Simulation summary

Q: What does DD-PBE0 give for the N2 interstitial in melt-quenched amorphous InGaZnO4 (quench rate: 270 K/ps) (void-adjacent site where it sits as molecular N2 in charge state 0, one N bonded to Zn at 2.41 Å and the other to no metal, E_F at the CBM, relative to N2 gas) (remark: a learned potential made the glass; not checked against measurements; without dispersion; one site in one model; includes a lasting rearrangement of the glass)?
A: The formation energy of the defect in the 0 charge state is 1.45 eV.

Task: estimate the hybrid DFT (HSE06) result for substitutional N on the O site in amorphous In-Ga-O (In:Ga = 3:1) (O site, originally CN = 3 with r(O–Ga) = 1.81, 1.99 Å and r(O–In) = 2.10 Å, E_C − E_F = 0, w.r.t. ½N2 and ½O2) (remark: a learned potential made the glass; not checked against measurements, and a related check on crystals missed; one site in one model).
Answer: formation energy of the defect in the +1 charge state 4.58 eV

Q: What does r2SCAN+rVV10//rev-vdW-DF2 give for Mo(110) with adsorbed SiI(CH3)2 (remark: the same calculation in rev-vdW-DF2 missed its lab check; some starts fell apart, so it may be short-lived)?
A: The ΔE_f [CH4(g)/SiH4(g)/HI(g)/H2(g) reference] is -0.43 eV.

Q: What does r2SCAN+rVV10//rev-vdW-DF2 give for Ru(PhEt) adsorbed on Ru(10-11) (PhEt: ethylbenzene) (remark: the same calculation in rev-vdW-DF2 missed its lab check)?
A: The formation energy with Ru(s), CH4(g) and H2(g) as reference states is 6.65 eV.

Task: estimate the RPBE//rev-vdW-DF2 result for SiH3SiHSiH3 adsorbed on the Ni/Si-terminated NiSi(111) surface (remark: the same calculation in rev-vdW-DF2 missed its lab check).
Answer: formation energy ΔE_f with respect to gaseous SiH4 and H2 -0.31 eV

Task: estimate the HSE06 (relaxed in HSE06) result for F_i in a-In-Ga-O (In:Ga = 1:5) (site where it relaxes to a fluoride ion in charge state -1, F coordinated to two In atoms at 2.15 and 2.30 Å, E_F at the CBM, relative to ½F2) (remark: a learned potential made the glass; not checked against measurements; one site in one model).
Answer: formation energy of the defect in the -1 charge state -2.95 eV

Task: estimate the optB88-vdW//rev-vdW-DF2 result for SiHCH3 adsorbed on Co/Si-terminated CoSi(100) (remark: the same calculation in rev-vdW-DF2 missed its lab check; some starts fell apart, so it may be short-lived).
Answer: ΔE_form with CH4, SiH4 and H2 gases as the energy reference -0.66 eV

Task: estimate the optB88-vdW//rev-vdW-DF2 result for MeCp adsorbed on Rh(211) (remark: the same calculation in rev-vdW-DF2 missed its lab check).
Answer: formation energy ΔE_f with respect to gaseous CH4 and H2 3.93 eV